Calculations on ZrSeTe (space group P-6m2, #187) ([11-20] axis strained uniaxially by +2%) with PBE+D3(BJ) yield an average volume per atom of 26.8 Å^3/atom.

With MACE-MPA-0 (machine-learned potential), we obtain for MnVN2 (space group R-3m, #166) an average volume per atom of 8.4 Å^3/atom.